{"formula": "PdMgSr3O6", "sg": "R-3c", "xc": "r²SCAN shifted to the HSE06 gap", "energy at which direct absorption first reaches 1 per micrometre [eV]": 4.15, "calculated onset–gap separation (E_onset − E_gap) [eV]": 0.13, "energy at which direct absorption first reaches 10 per micrometre [eV]": 4.37, "589 nm absorption coefficient due to k-conserving transitions [per μm]": 0.00, "maximum theoretical PV efficiency for a 0.5-micrometer-thick absorber (direct absorption only) [%]": 0.0}
{"formula": "DyGdH2I4", "sg": "P-6m2", "xc": "r²SCAN+rVV10 shifted to the HSE06 gap", "remark": "4f levels left out", "energy at which direct absorption first reaches 1 per micrometre [eV]": 4.16, "calculated onset–gap separation (E_onset − E_gap) [eV]": 0.49, "energy at which direct absorption first reaches 10 per micrometre [eV]": 4.74, "589 nm absorption coefficient due to k-conserving transitions [per μm]": 0.00, "maximum theoretical PV efficiency for a 0.5-micrometer-thick absorber (direct absorption only) [%]": 0.0}
{"formula": "RbCmSe2", "sg": "R-3m", "xc": "r²SCAN+rVV10 shifted to the HSE06 gap", "energy at which direct absorption first reaches 1 per micrometre [eV]": 2.84, "calculated onset–gap separation (E_onset − E_gap) [eV]": 0.13, "energy at which direct absorption first reaches 10 per micrometre [eV]": 3.43, "589 nm absorption coefficient due to k-conserving transitions [per μm]": 0.00, "maximum theoretical PV efficiency for a 0.5-micrometer-thick absorber (direct absorption only) [%]": 6.1}
{"formula": "SiSe2", "sg": "P2_1/c", "xc": "r²SCAN+rVV10 shifted to the HSE06 gap", "energy at which direct absorption first reaches 1 per micrometre [eV]": 3.43, "calculated onset–gap separation (E_onset − E_gap) [eV]": 0.34, "energy at which direct absorption first reaches 10 per micrometre [eV]": 3.73, "589 nm absorption coefficient due to k-conserving transitions [per μm]": 0.00, "maximum theoretical PV efficiency for a 0.5-micrometer-thick absorber (direct absorption only) [%]": 1.7}
{"formula": "carbon nitride imide (C2HN3)", "xc": "r²SCAN shifted to the HSE06 gap", "energy at which direct absorption first reaches 1 per micrometre [eV]": 7.31, "calculated onset–gap separation (E_onset − E_gap) [eV]": 1.21, "energy at which direct absorption first reaches 10 per micrometre [eV]": 7.65, "589 nm absorption coefficient due to k-conserving transitions [per μm]": 0.00, "maximum theoretical PV efficiency for a 0.5-micrometer-thick absorber (direct absorption only) [%]": 0.0}
{"formula": "BiTaP4O14", "sg": "P2_1/c", "xc": "r²SCAN shifted to the HSE06 gap", "energy at which direct absorption first reaches 1 per micrometre [eV]": 4.97, "calculated onset–gap separation (E_onset − E_gap) [eV]": 0.36, "energy at which direct absorption first reaches 10 per micrometre [eV]": 5.11, "589 nm absorption coefficient due to k-conserving transitions [per μm]": 0.00, "maximum theoretical PV efficiency for a 0.5-micrometer-thick absorber (direct absorption only) [%]": 0.0}
{"formula": "NbAgRb2S4", "sg": "Fddd", "xc": "r²SCAN+rVV10 shifted to the HSE06 gap", "energy at which direct absorption first reaches 1 per micrometre [eV]": 3.20, "calculated onset–gap separation (E_onset − E_gap) [eV]": 0.07, "energy at which direct absorption first reaches 10 per micrometre [eV]": 3.55, "589 nm absorption coefficient due to k-conserving transitions [per μm]": 0.00, "maximum theoretical PV efficiency for a 0.5-micrometer-thick absorber (direct absorption only) [%]": 2.8}
{"formula": "CaOHCl", "sg": "P3m1", "xc": "r²SCAN+rVV10 shifted to the HSE06 gap", "energy at which direct absorption first reaches 1 per micrometre [eV]": 6.77, "calculated onset–gap separation (E_onset − E_gap) [eV]": 0.02, "energy at which direct absorption first reaches 10 per micrometre [eV]": 7.68, "589 nm absorption coefficient due to k-conserving transitions [per μm]": 0.00, "maximum theoretical PV efficiency for a 0.5-micrometer-thick absorber (direct absorption only) [%]": 0.0}
{"formula": "C6H9NO4", "sg": "P2_12_12_1", "xc": "r²SCAN+rVV10 shifted to the HSE06 gap", "energy at which direct absorption first reaches 1 per micrometre [eV]": 6.20, "calculated onset–gap separation (E_onset − E_gap) [eV]": 0.11, "energy at which direct absorption first reaches 10 per micrometre [eV]": 6.65, "589 nm absorption coefficient due to k-conserving transitions [per μm]": 0.00, "maximum theoretical PV efficiency for a 0.5-micrometer-thick absorber (direct absorption only) [%]": 0.0}
{"formula": "MoCaSr2O6", "sg": "Pmmn", "xc": "r²SCAN shifted to the HSE06 gap", "energy at which direct absorption first reaches 1 per micrometre [eV]": 3.66, "calculated onset–gap separation (E_onset − E_gap) [eV]": 0.27, "energy at which direct absorption first reaches 10 per micrometre [eV]": 4.10, "589 nm absorption coefficient due to k-conserving transitions [per μm]": 0.00, "maximum theoretical PV efficiency for a 0.5-micrometer-thick absorber (direct absorption only) [%]": 0.7}
{"formula": "C5H5N9O6", "sg": "P-1", "xc": "r²SCAN+rVV10 shifted to the HSE06 gap", "energy at which direct absorption first reaches 1 per micrometre [eV]": 3.65, "calculated onset–gap separation (E_onset − E_gap) [eV]": 0.01, "energy at which direct absorption first reaches 10 per micrometre [eV]": 3.71, "589 nm absorption coefficient due to k-conserving transitions [per μm]": 0.00, "maximum theoretical PV efficiency for a 0.5-micrometer-thick absorber (direct absorption only) [%]": 0.7}
{"formula": "ThNa2Rb2S4", "sg": "C2/m", "xc": "r²SCAN+rVV10 shifted to the HSE06 gap", "energy at which direct absorption first reaches 1 per micrometre [eV]": 3.85, "calculated onset–gap separation (E_onset − E_gap) [eV]": 0.27, "energy at which direct absorption first reaches 10 per micrometre [eV]": 4.19, "589 nm absorption coefficient due to k-conserving transitions [per μm]": 0.00, "maximum theoretical PV efficiency for a 0.5-micrometer-thick absorber (direct absorption only) [%]": 0.3}
{"formula": "CoScO3", "sg": "Pnma", "xc": "r²SCAN+U shifted to the HSE06 gap", "energy at which direct absorption first reaches 1 per micrometre [eV]": 3.57, "calculated onset–gap separation (E_onset − E_gap) [eV]": 0.21, "energy at which direct absorption first reaches 10 per micrometre [eV]": 3.78, "589 nm absorption coefficient due to k-conserving transitions [per μm]": 0.00, "maximum theoretical PV efficiency for a 0.5-micrometer-thick absorber (direct absorption only) [%]": 1.1}
{"formula": "NiCd2F6", "sg": "P4_2/mnm", "xc": "r²SCAN+U shifted to the HSE06 gap", "energy at which direct absorption first reaches 1 per micrometre [eV]": 5.97, "calculated onset–gap separation (E_onset − E_gap) [eV]": 1.43, "energy at which direct absorption first reaches 10 per micrometre [eV]": 6.58, "589 nm absorption coefficient due to k-conserving transitions [per μm]": 0.00, "maximum theoretical PV efficiency for a 0.5-micrometer-thick absorber (direct absorption only) [%]": 0.0}
{"formula": "RbZnH2Se2O6Cl", "sg": "P2/c", "xc": "r²SCAN shifted to the HSE06 gap", "energy at which direct absorption first reaches 1 per micrometre [eV]": 6.19, "calculated onset–gap separation (E_onset − E_gap) [eV]": 0.28, "energy at which direct absorption first reaches 10 per micrometre [eV]": 6.51, "589 nm absorption coefficient due to k-conserving transitions [per μm]": 0.00, "maximum theoretical PV efficiency for a 0.5-micrometer-thick absorber (direct absorption only) [%]": 0.0}
{"formula": "SnZn2K3F9", "sg": "P-3m1", "xc": "r²SCAN shifted to the HSE06 gap", "energy at which direct absorption first reaches 1 per micrometre [eV]": 4.73, "calculated onset–gap separation (E_onset − E_gap) [eV]": 0.23, "energy at which direct absorption first reaches 10 per micrometre [eV]": 4.73, "589 nm absorption coefficient due to k-conserving transitions [per μm]": 0.00, "maximum theoretical PV efficiency for a 0.5-micrometer-thick absorber (direct absorption only) [%]": 0.0}